Computed values

compound	system	method	remark	gain of s electrons in the atom's sphere (relative to the same atom without the defect)
amorphous oxide with a metal composition of In:Ga:Zn = 1:2:1	In atom (with a share of the trapped electrons; neighbours O at 2.21, 2.25, 2.30, 2.31 and 2.32 Å; nearest metal Ga at 2.75 Å; 1.69 Å from the defect) at an O vacancy with one H 2.3 Å away (charge -1; as H on metal; the missing O was bonded to 1 In, 2 Ga and 1 Zn; the metals nearest to the vacant site are Ga at 1.6 Å, In at 1.7 Å, Ga at 2.5 Å, Zn at 2.6 Å and In at 3.7 Å)	r2SCAN	a learned potential made the glass; metals trap two of the electrons, and in HSE06 such forms are almost never as stable as charge +1	0.08
amorphous In-Ga oxide (In:Ga = 3:1)	In atom (with a share of the trapped electrons; neighbours O at 2.12, 2.26, 2.41, 2.46 and 2.53 Å; nearest metal Ga at 3.24 Å; 1.85 Å from the defect) at an O vacancy (charge 0; the missing O was bonded to 2 In and 1 Ga; nearest metals In at 1.9 Å, In at 2.1 Å, Ga at 2.1 Å, In at 3.4 Å and In at 3.5 Å)	r2SCAN	a learned potential made the glass; it may ionize in a larger cell	0.14